Calculated properties

r2SCAN-D4/SMD//B3LYP-D4 run on Si-H bond oxidation by Cl2 in aqueous solution (Si cluster model SiH(SiH3)2-H), concerted oxidation with 3 additional explicit waters, etchant concentration 1 mol L⁻¹ (remark: this method missed its lab check; the change with temperature is unreliable) finished: log10 of the Eyring rate per bond in s⁻¹ (80 °C, 1 mol/L of etchant) = 5.1
r2SCAN+rVV10 run on H-passivated Si(001)-(2×1) with −3.0% biaxial in-plane strain, reaction PH3(g) + H* → PH2* + H2(g) (exchange with a surface group; the two bonds swap partners) at a surface Si atom, lateral cell area of 2.22 nm² finished: zero-point correction to the activation barrier (from the adsorbed state) = -0.09 eV, zero-point correction to the transition-state energy (relative to the separated reactants) = -0.04 eV, zero-point correction to the adsorption energy before reaction = 0.05 eV, zero-point correction to the reaction energy (from the separated reactants to the separated products) = -0.10 eV
DFT (r2SCAN) run on α-quartz germanium dioxide (P3121), diffusion of interstitial As, path: the lowest for long-range travel along one line, charge +3 (remark: a rival form or path lies close; not checked against measurements) finished: lowest principal value of the saddle's elastic dipole less the ground state's orientation average (positive if it expands the crystal) = -7.0 eV, middle principal value of the saddle's elastic dipole less the ground state's orientation average (positive if it expands the crystal) = 0.0 eV, highest principal value of the saddle's elastic dipole less the ground state's orientation average (positive if it expands the crystal) = 2.7 eV
ωB97M-V//ωB97X-D3(BJ) run on gaseous TaS⁺, triplet, cation of: tantalum monosulfide (remark: the singlet is spin-contaminated, so the true gap is probably about twice this; a ground state's spin is unsure) finished: electronic energy of the singlet relative to the triplet = 0.01 eV